r2SCAN+D4 run on (POCl3)2(Cl2) in P-1, #2 finished: volumetric mass density = 1.98 g cm⁻³, signed distance to the hull of all other phases (positive above) = 13 meV per atom